{"compound": "α-cristobalite SiO2(101) slab with 4.9 single Si–OH groups per square nanometer of surface", "system": "reaction O-H* + O-Ta(NMe2)4* → (O)2Ta(NMe2)3* + HNMe2 (later ligand exchange; following O-H* + Ta(NMe2)5 → O-Ta(NMe2)4* + HNMe2; the grafted Ta is bonded to one O of the surface), simulation box cross-sectional area: 1.63 nm2", "method": "r2SCAN+rVV10", "slab HOMO energy vs. vacuum before reaction [eV]": -5.08, "E_LUMO of the slab vs. vacuum (before the step) [eV]": -1.26, "highest occupied level of the slab relative to the vacuum level after the reaction and removal of any gaseous product [eV]": -5.09, "post-reaction slab LUMO (vs. vacuum, any volatile product removed) [eV]": -1.86}
{"compound": "near-interface V_O at Si(001)/SiO2, interface model 3", "system": "5.7 Å into the amorphous SiO2 from interface 1, total charge 0, reaction: Si-Si + a free H atom → Si• + H-Si, or a bridge of H", "method": "RPBE", "remark": "one path at one site in one model; not checked against measurements", "TS energy vs. the neutral site alone plus a free H atom [eV]": 0.14, "E_fin relative to the isolated neutral site and a free H atom [eV]": -1.12}
{"compound": "w-aluminium nitride", "system": "complex of Al-site Hf and N-site O (Hf_{Al}–O_{N}), charge 0, atom: O with 3 Al at 1.79 to 2.03 Å and 1 Hf at 2.11 Å, part of the defect", "method": "HSE06 ΔSCF on r2SCAN geometries", "remark": "such values missed their lab check", "O 1s XPS chemical shift vs. O on the N site (q = +1) [eV]": -2.24}
{"compound": "inward boron diffusion at WSi2(112) (tetragonal phase, Si-terminated)", "system": "B areal density 1.2 nm⁻², from the energetically preferred site in the top 2.15 Å to that 2.15–4.3 Å below the surface", "method": "rev-vdW-DF2 + harmonic transition-state theory", "remark": "not checked against measurements; a lower route may have been missed; the saddle leads to a state with a displaced host atom", "lg(k/s⁻¹) at 200 °C": -0.2, "lg(k/s⁻¹) at 300 °C": 2.1, "lg(k/s⁻¹) at 400 °C": 3.7}
{"compound": "SiC", "space_group": "F-43m", "system": "in compression along [110], other stresses relaxed", "method": "r2SCAN", "true stress in compression at 12% strain [GPa]": 82.0}
{"compound": "Au(100) surface carrying 5.9 adsorbed chlorine atoms per nm², with no termination before adsorption", "system": "reaction Cl(g) → Cl(surface), periodic surface cell, 1.34 nm² in area", "method": "rev-vdW-DF2//r2SCAN+rVV10", "remark": "r2SCAN+rVV10 missed its lab check", "mean reaction energy between zero coverage and this coverage [eV]": -2.65}
{"compound": "Co", "space_group": "P63/mmc", "system": "triangular 15-atom Co island on the (0001) surface, unreconstructed, one layer high on the crystal's own sites, 6×6 cell, bounded by A steps (square microfacets)", "method": "PBEsol", "energy released on atomic relaxation [eV]": 0.55, "mean nearest-neighbour distance between island atoms [angstrom]": 2.421, "average height above the clean terrace [angstrom]": 1.87, "⟨m⟩ of the island atoms [μB]": 1.8}
{"compound": "hydroxylated α-Al2O3(0001) with a bridging OH density of 15.3 nm⁻²", "system": "band of the rock of CH3 bonded to Al (mixed with the bend of OH bonded to two Al; the lower in wavenumber of 2 such; one mode per cell) at the reacting site after the step O-SiMe3* + AlMe3 → O-AlMe2* + SiMe4 (earlier: SiMe3(NMe2) binds at O-H and loses NMe2 as HNMe2), computational cell 1.4 nm² in area", "method": "r2SCAN+rVV10", "remark": "the product may have lower forms; less sure, as it couples to atoms that were held", "participation of the named motion in the band [%]": 26}